crystal & symmetry & functional & result \\
\hline
RbNaMg$_2$As$_2$ & P4mm, No. 99 & PBE0 & C$_{33}$ 23.04 GPa; C$_{44}$ 9.38 GPa; Hill-averaged Poisson ratio 0.228; v$_L$ (polycrystal) 3.683 km/s; v$_t$ (polycrystal) 2.186 km/s; Debye temperature from elastic constants 239.8 K \\
Nb$_2$WMo$_4$ & R3m, No. 160 & DFT-PBEsol & C$_{33}$ 379.1 GPa; C$_{44}$ 133.8 GPa; Hill-averaged Poisson ratio 0.308; v$_L$ (polycrystal) 6.047 km/s; v$_t$ (polycrystal) 3.184 km/s; Debye temperature from elastic constants 421.4 K \\
RhNi$_2$AgAl$_4$ & P4/mmm, No. 123 & DFT-PBEsol & C$_{33}$ 172.9 GPa; C$_{44}$ 92.86 GPa; Hill-averaged Poisson ratio 0.364; v$_L$ (polycrystal) 5.725 km/s; v$_t$ (polycrystal) 2.644 km/s; Debye temperature from elastic constants 375.6 K \\
Hf$_2$CuNi$_3$Al$_2$ & P$\bar{4}$m2, No. 115 & DFT-PBEsol & C$_{33}$ 223.8 GPa; C$_{44}$ 40.79 GPa; Hill-averaged Poisson ratio 0.381; v$_L$ (polycrystal) 4.804 km/s; v$_t$ (polycrystal) 2.110 km/s; Debye temperature from elastic constants 295.4 K \\
Zr$_3$Ag$_2$AuAl$_3$ & P$\bar{6}$2m, No. 189 & DFT-PBEsol & C$_{33}$ 133.4 GPa; C$_{44}$ 77.86 GPa; Hill-averaged Poisson ratio 0.337; v$_L$ (polycrystal) 4.927 km/s; v$_t$ (polycrystal) 2.446 km/s; Debye temperature from elastic constants 310.4 K \\
Ni$_5$AsTe$_2$ & I4/mmm, No. 139 & rVV10 & C$_{33}$ 64.87 GPa; C$_{44}$ 30.02 GPa; Hill-averaged Poisson ratio 0.314 \\
BaRhCoAs$_2$ & I$\bar{4}$m2, No. 119 & DFT-PBEsol & C$_{33}$ 106.5 GPa; C$_{44}$ 44.95 GPa; Hill-averaged Poisson ratio 0.280; v$_L$ (polycrystal) 4.345 km/s; v$_t$ (polycrystal) 2.403 km/s; Debye temperature from elastic constants 295.0 K \\
Ni$_2$In$_2$SnSb & P$\bar{4}$m2, No. 115 & DFT-PBEsol & C$_{33}$ 151.8 GPa; C$_{44}$ 33.32 GPa; direction-averaged Drude plasma frequency 4.839 eV; Drude plasma frequency for light polarized in the basal plane 5.163 eV; intraband plasma energy for polarisation parallel to the c axis 4.115 eV; orientationally averaged ρλ figure of merit 15.01 10⁻¹⁶ Ω m² \\